{"formula": "sigma-9 (114)[1-10] symmetric tilt grain boundary in bcc W containing Ti", "case": "W substitutional site, 3.6 Å off the boundary plane, 1 solute/0.85 nm²", "xc": "r2SCAN", "remark": "this method missed its lab check", "segregation energy from a substitutional site in bulk W (negative if bound) [eV]": 0.25}